DFT results

bare Ir(111), surface Ir atom (bonded to H and 9 Ir; 0.1 Å above the adsorbate-free surface's top heavy atom) beside reacted Ru(EtCp)2 (split into C14H17Ru (on Ir) and H (on Ir)), coverage 0.98 per nm² | r2SCAN+rVV10 (remark: other products may be lower) | d(Ir–H): 1.59 Å | shortest Ir-Ir bond distance: 2.68 Å | Ir-Ir bond length (max): 2.75 Å